Compound, Space group, Method, Remark, Mixing energy relative to ScCuSe2 and ScAgSe2 in the P-3m1 structure [meV per atom]
Sc3CuAg2Se6, P-31m, PBEsol, doubtful: the cell and its end members may not have kept one structure, 16.75